Computed values

Mg2Zn3SSe4 (Cm) by DFT-LDA -> formation energy -0.91 eV atom⁻¹
W5Ru3 (P4/mmm) by r2SCAN+SOC (remark: doubtful: it includes the strain energy of another functional's geometry) -> formation energy 0.30 eV atom⁻¹
Co2RhNi3Cd6 (Immm) by r2SCAN meta-GGA -> formation energy 0.14 eV atom⁻¹
MoP4 (C2/m) by DFT (PBEsol) -> formation energy -0.36 eV atom⁻¹
CsKAuBi (Ama2) by GAM (remark: doubtful: it includes the strain energy of another functional's geometry) -> formation energy -0.30 eV atom⁻¹
HfPtSi (Pnma) by r2SCAN meta-GGA -> formation energy -1.17 eV atom⁻¹
SrAgZnGa (R3m) by TM (remark: doubtful: it includes the strain energy of another functional's geometry) -> formation energy -0.21 eV atom⁻¹
VRuAgAu (Pmmm) by PET-OMat-S (machine-learned potential) -> formation energy 0.21 eV atom⁻¹
Ti2NbZn (I4/mmm) by RPA@r2SCAN -> formation energy -0.06 eV atom⁻¹
AuAlSe2 (P4_2/m) by DFT (PBEsol) -> formation energy -0.49 eV atom⁻¹
Hf3MoC2Si2 (P3m1) by r2SCAN+rVV10 -> formation energy -0.73 eV atom⁻¹
Cu4TiTe4 (I-42m) by SCAN (remark: doubtful: it includes the strain energy of another functional's geometry) -> formation energy -0.33 eV atom⁻¹
Ga3Al2P3N2 (R3m) by r2SCAN+rVV10 -> formation energy -0.47 eV atom⁻¹
Ca2In2O5 (I-42m) by r2SCAN meta-GGA -> formation energy -2.29 eV atom⁻¹
Cu2GaBTe3Se (P1) by SCAN (remark: doubtful: it includes the strain energy of another functional's geometry) -> formation energy -0.13 eV atom⁻¹
Al3P2As (Pmn2_1) by r2SCAN meta-GGA -> formation energy -0.70 eV atom⁻¹